Simulation summary

crystal; symmetry; case; theory; remark; result
Sc3S4; P-1, triclinic; -; PBEsol; -; density of states N(E) averaged over approximately E_F ± 0.4 eV 0.287 states/eV per atom
In6Al2P7Sb; R3m, rhombohedral; neutral antimony-on-indium antisite defect (site 4 of 6), supercell size: 48 atoms, reference: pure elements; HSE06; doubtful: it includes the strain energy of another functional's geometry; formation enthalpy 1.49 eV
La3SnO2; I4/mmm; neutral La vacancy (4-fold site), 30-atom cell, from the pure elements; r²SCAN; -; formation enthalpy 0.07 eV
Al7P4As3; Cm, monoclinic; neutral arsenic-on-aluminum antisite defect (site 2 of 7), supercell size: 42 atoms, reference: pure elements; r2SCAN+D3(BJ)-ATM; doubtful: it includes the strain energy of another functional's geometry; formation enthalpy 2.94 eV
TaWV2S8; Pmm2, orthorhombic; iron on the vanadium site (site 1 of 2), 1 out of 4; PET-OMat-S (machine-learned potential); doubtful: it includes the strain energy of another functional's geometry; substitution energy 1.29 eV
Ta2Mo2C3; C2/m; (010) surface, 6.2 Å film; r2SCAN+D3(BJ); -; density of states N(E) averaged over approximately E_F ± 0.2 eV 0.591 states/eV per atom
Ti4GaC2S; P-6m2; Ge substituting for Ga, 1 in 4; vdW-DF2; doubtful: it includes the strain energy of another functional's geometry; substitution energy -0.21 eV
ZrIr7; Fm-3m; neutral H interstitial, 32-atom cell; vdW-DF-cx; -; density of states N(E) averaged over approximately E_F ± 0.4 eV 0.723 states/eV per atom
TiBi2; Fddd, orthorhombic; (100)-oriented surface, 5.7 Å thick layer; HSE06; -; vacuum work function 4.38 eV
In2GeSTe2; I4mm, tetragonal; (110)-oriented surface, 8.9 Å thick layer; r²SCAN; -; calculated band gap 0.00 eV
Ca4Cu3Zn; Pmm2; neutral C interstitial, 32-atom cell; r²SCAN; -; maximum change in position of a host atom 0.246 angstrom
purple plague (AuAl2); Fm-3m, cubic; -; SCAN; -; density of states N(E) averaged over approximately E_F ± 0.4 eV 0.289 states/eV per atom
CaPtGe; P-62m, hexagonal; (10-10)-oriented surface, 6.1 Å thick layer; HSE06; -; density of states N(E) averaged over approximately E_F ± 0.2 eV 0.332 states/eV per atom
SrIrNiSb2; P4/nmm, tetragonal; -; HISS; -; calculated band gap 0.00 eV
full-Heusler MnCo2Al; -; -; r²SCAN; -; "density of states N(E) averaged over approximately E_F ± 0.4 eV 0.696 states/eV per atom; spin polarization near the Fermi level 33.09 %; largest local spin magnetic moment μ_spin 2.783 Bohr magnetons"
Ga4Al2BP7; R3m, rhombohedral; -; WC; -; "calculated largest energy gap near the Fermi level 0.739 eV; calculated E_LUMO − E_HOMO 0.739 eV"
Ti5AlSb2; I4/mcm; (101) surface, 6.9 Å film; r²SCAN; -; "average nearest-neighbor distance 2.720 angstrom; slab thickness d between the centres of the outermost atoms 5.738 angstrom; minimum interatomic distance 2.658 angstrom"
Sc2ZrIn; I4/mmm, tetragonal; (100)-oriented surface, 13.1 Å thick layer; BEEF-vdW; -; vacuum work function 3.65 eV
Cd2SeTe; Pmc2_1, orthorhombic; antimony on the selenium site, 1 out of 8; PBEsol; doubtful: the moment doesn't fit the electron count, so bands are partly filled on this k-mesh; "total spin magnetic moment of the cell 0.500 Bohr magnetons; largest local spin magnetic moment μ_spin 0.112 Bohr magnetons"
zinc-blende SiGe; -; gold on the silicon site, 6.25% Au substitution; PBEsol; doubtful: the moment doesn't fit the electron count, so bands are partly filled on this k-mesh; calculated E_LUMO − E_HOMO 0.000 eV
Sb4S3Se3; Pmc2_1, orthorhombic; -; SevenNet-0+D3(BJ) (machine-learned potential); -; volume per atom 24.2 Å^3/atom
K2RbAg3O6; P2/m, monoclinic; -; r²SCAN; -; B_0 53 GPa
RuPdGa2; Fm-3m, cubic; neutral gallium-on-palladium antisite defect, 32-site supercell; r²SCAN; -; density of states N(E) averaged over approximately E_F ± 0.4 eV 0.464 states/eV per atom
La2SnI2; P-3m1, trigonal; nanosheet, 2-layer; HSEsol; -; E_vac − E_VBM 4.73 eV